Calculated properties

BeCH4I2 (space group Ama2), element: Be by BSE on r2SCAN -> BSE depth of the lowest-energy Be K-edge XAS peak below the CBM 2.6 eV, X-ray linear dichroism (XLD) at the beryllium K edge 5.4 Mb